Calculated properties

LaIn$_2$SnTe$_4$ [#10] was studied in r²SCAN+rVV10, where its ρλ figure of merit along the worst transport axis equals 48.0 ×10⁻¹⁶ Ω m².